DFT results

With r2SCAN, we obtain for trigonal Al1 H2 Sc2 (P-3m1) a bulk modulus K of 81 GPa.
Calculations on Sr3Sc2O6 (R-3c) with r2SCAN+rVV10 yield a bulk modulus K of 112 GPa.